DFT results

According to r²SCAN+rVV10, a (100)-oriented Sn2SiS4 surface (space group P2_1/c, No. 14) (outermost layer Sn, subsurface S) has a calculated gap at face of 2.17 eV.
At the r²SCAN+U level, the (10-4) surface plane of vanadium(IV) carbonate (V(CO3)2) (space group P2_1/c, No. 14) (outermost layer O, subsurface O and O) shows a calculated gap at face of 0.71 eV.
At the DFT (r2SCAN) level, a (100)-oriented Zn4CdSe5 surface (space group I-4m2, No. 119) (outermost layer Zn4CdSe5, subsurface Zn4CdSe5) shows a calculated gap at face of 1.59 eV.
At the DFT (r2SCAN) level, a (100)-oriented TiAl2Ca3O8 surface (space group P2_1, No. 4) (outermost layer a half layer of O, subsurface 2 O) shows a calculated gap at face of 3.07 eV.
At the DFT (r2SCAN) level, the (010) surface plane of barium metavanadate (BaV2O6) (space group C2/m, No. 12) (outermost layer BaV2O6, subsurface BaV2O6) shows a calculated gap at face of 2.92 eV.
According to r²SCAN+rVV10, the (0001) surface plane of erniggliite (SnTl2As2S6) (outermost layer Tl, subsurface 3 S) has a calculated gap at face of 1.26 eV.
At the r²SCAN+rVV10 level, the (0001) surface plane of lead zirconate (PbZrO3) (space group R-3, No. 148) (outermost layer Pb, subsurface 3 O) shows a calculated gap at face of 3.24 eV.
According to DFT (r2SCAN), a (001)-oriented Bi2DyO4Br surface (space group P4/mmm, No. 123) (outermost layer a half layer of Br, subsurface Bi) (remark: 4f levels left out) has a calculated gap at face of 1.81 eV.
At the r²SCAN+rVV10 level, a (011)-oriented Cs3AsSe4 surface (space group Pnma, No. 62) (outermost layer Se, subsurface Cs) shows a calculated gap at face of 1.59 eV.
At the DFT (r2SCAN) level, a (010)-oriented Ba2CaH6P4O16 surface (space group P2_1/c, No. 14) (outermost layer H, subsurface O, O, PO and H) shows a calculated gap at face of 5.81 eV.
According to r²SCAN+rVV10, a (0001)-oriented beta-indium monoselenide surface (outermost layer Se, subsurface In) has a calculated gap at face of 0.85 eV.
At the DFT (r2SCAN) level, a (110)-oriented Cu2SrO3 surface (space group Cmmm, No. 65) (outermost layer a half layer of O, subsurface Cu, O and Sr) shows a calculated gap at face of 0.68 eV.
At the DFT (r2SCAN) level, the (01-11) surface plane of lanthanum dioxymonocyanamide (La2O2(CN2)) (space group P-3m1, No. 164) (outermost layer O, subsurface N) shows a calculated gap at face of 3.72 eV.
According to r²SCAN+rVV10, the (20-1) surface plane of tin sesquioxide (Sn2O3) (space group C2/m, No. 12) (outermost layer Sn, subsurface O) has a calculated gap at face of 1.51 eV.
At the DFT (r2SCAN) level, a (101)-oriented Bi2PdFeZr2 surface (space group I-42d, No. 122) (outermost layer a half layer of ZrBi, subsurface Pd) shows a calculated gap at face of 0.29 eV.
At the r²SCAN+rVV10 level, the (010) surface of K2CuNbS4 (space group Fddd) (ending in 2 S over K2CuNb) shows a calculated gap at face of 1.58 eV.